Simulation summary

- beta-MoB2, neutral B monovacancy (V_B) (site 1 of 2), 24 atoms per supercell: r2SCAN meta-GGA average displacement of first-nearest-neighbor atoms away from the defect site 0.100 Å, displacement d_max of the most displaced host atom 0.104 Å
- Ir2ZnSi2 [P-3m1], neutral Si vacancy, 30-atom cell: DFT (PBE) average displacement of first-nearest-neighbor atoms away from the defect site 0.353 Å, displacement d_max of the most displaced host atom 0.876 Å
- Ge2SiN4 [Cc], neutral Si-on-Ge antisite (site 2 of 2), 28-atom cell: DFT (PBE) average displacement of first-nearest-neighbor atoms away from the defect site -0.097 Å, displacement d_max of the most displaced host atom 0.104 Å
- Pt3Zn3Al2 [Pm], neutral Zn vacancy (next to 3 Al, 6 Pt and 4 Zn), 32-atom cell: r2SCAN meta-GGA average displacement of first-nearest-neighbor atoms away from the defect site -0.042 Å, displacement d_max of the most displaced host atom 0.130 Å